DFT results

At the r2SCAN+U level, triclinic YMo16O44 (space group P1) shows a hole mass (along c) of 3.4 m_e and a hole mass (along b) of 4.7 m_e.